Computed values

r2SCAN predicts that ZnS (zinc sulfide) (P3m1) (remark: signs depend on the cell's orientation) has an electrons' part of the Pockels coefficient (r33) of -1.54 pm/V, an electrons' part of the Pockels coefficient (r13) of 0.69 pm/V, an electrons' part of the Pockels coefficient (r51) of 0.68 pm/V and an electrons' part of the Pockels coefficient (r22) of 0.00 pm/V.

r2SCAN gives Zn3BeSe4 (P-43m) (remark: signs depend on the cell's orientation) an electrons' part of the Pockels coefficient (r41) of -1.54 pm/V.

r2SCAN predicts that ZnIn2SnO6 (R3) (remark: signs depend on the cell's orientation) has an electrons' part of the Pockels coefficient (r13) of -0.18 pm/V, an electrons' part of the Pockels coefficient (r33) of 0.14 pm/V, an electrons' part of the Pockels coefficient (r11) of -0.39 pm/V, an electrons' part of the Pockels coefficient (r51) of -0.19 pm/V, an electrons' part of the Pockels coefficient (r22) of -0.11 pm/V and an electrons' part of the Pockels coefficient (r41) of 0.00 pm/V.

r2SCAN gives Pb4ZrTi3O12 (PZT 25/75) (I4mm) (remark: signs depend on the cell's orientation) an electrons' part of the Pockels coefficient (r51) of -1.82 pm/V, an electrons' part of the Pockels coefficient (r13) of -1.73 pm/V and an electrons' part of the Pockels coefficient (r33) of 0.07 pm/V.

r2SCAN predicts that Li3AlSiO5 (Pna2_1) (remark: signs depend on the cell's orientation) has an electrons' part of the Pockels coefficient (r33) of 0.49 pm/V, an electrons' part of the Pockels coefficient (r42) of -0.13 pm/V, an electrons' part of the Pockels coefficient (r23) of -0.13 pm/V, an electrons' part of the Pockels coefficient (r51) of -0.04 pm/V and an electrons' part of the Pockels coefficient (r13) of -0.04 pm/V.

r2SCAN predicts that BiGaO3 (Cm) (remark: signs depend on the cell's orientation) has an electrons' part of the Pockels coefficient (r62) of 1.18 pm/V, an electrons' part of the Pockels coefficient (r11) of 1.20 pm/V, an electrons' part of the Pockels coefficient (r42) of -0.69 pm/V, an electrons' part of the Pockels coefficient (r21) of 1.14 pm/V, an electrons' part of the Pockels coefficient (r33) of -0.39 pm/V and an electrons' part of the Pockels coefficient (r31) of -0.19 pm/V.

r2SCAN gives LiSiBO4 (I-4) (remark: signs depend on the cell's orientation) an electrons' part of the Pockels coefficient (r63) of 0.26 pm/V, an electrons' part of the Pockels coefficient (r13) of -0.04 pm/V, an electrons' part of the Pockels coefficient (r51) of -0.04 pm/V and an electrons' part of the Pockels coefficient (r41) of 0.26 pm/V.

r2SCAN and r2SCAN+rVV10 gives Hg2BeTe3 (Cmc2_1) (remark: signs depend on the cell's orientation) an electrons' part of the Pockels coefficient (r33) of -6.53 pm/V, an electrons' part of the Pockels coefficient (r13) of 2.59 pm/V, an electrons' part of the Pockels coefficient (r23) of 2.93 pm/V, an electrons' part of the Pockels coefficient (r51) of 2.72 pm/V and an electrons' part of the Pockels coefficient (r42) of 3.09 pm/V.

r2SCAN predicts that LaAlWO6 (P312) (remark: signs depend on the cell's orientation) has an electrons' part of the Pockels coefficient (r22) of 0.93 pm/V and an electrons' part of the Pockels coefficient (r41) of 0.00 pm/V.

r2SCAN gives Sr2ScAlS5 (Cmc21) (remark: signs depend on the cell's orientation) an electrons' part of the Pockels coefficient (r42) of -0.59 pm/V, an electrons' part of the Pockels coefficient (r23) of -0.57 pm/V, an electrons' part of the Pockels coefficient (r13) of 0.48 pm/V, an electrons' part of the Pockels coefficient (r51) of 0.52 pm/V and an electrons' part of the Pockels coefficient (r33) of -0.28 pm/V.

r2SCAN predicts that CaNbO2N (calcium niobium oxynitride) (Pmc2_1) (remark: signs depend on the cell's orientation) has an electrons' part of the Pockels coefficient (r33) of 4.43 pm/V, an electrons' part of the Pockels coefficient (r51) of 0.91 pm/V, an electrons' part of the Pockels coefficient (r42) of 1.30 pm/V, an electrons' part of the Pockels coefficient (r23) of 1.45 pm/V and an electrons' part of the Pockels coefficient (r13) of 1.17 pm/V.

r2SCAN and r2SCAN+rVV10 gives KYGeS4 (P2_1) (remark: signs depend on the cell's orientation) an electrons' part of the Pockels coefficient (r22) of -1.68 pm/V, an electrons' part of the Pockels coefficient (r32) of 0.70 pm/V, an electrons' part of the Pockels coefficient (r52) of -0.07 pm/V, an electrons' part of the Pockels coefficient (r43) of 0.55 pm/V, an electrons' part of the Pockels coefficient (r12) of 0.33 pm/V and an electrons' part of the Pockels coefficient (r61) of 0.34 pm/V.